## AsLi3Se4 (space group I-42m, tetragonal)
DFT-r2SCAN results
magnetization M: 0.0 Bohr magnetons per atom

## BaSrAg2As2 (space group P-3m1)
DFT-HSE06 results
magnetization M: 0.0 Bohr magnetons per atom

## magnesium thioaluminate (space group Imma, orthorhombic)
DFT-r2SCAN results
magnetization M: 0.0 Bohr magnetons per atom

## Lu4Pt3Sb4 (space group P-43m, cubic)
r2SCAN+rVV10 results
magnetization M: 0.0 Bohr magnetons per atom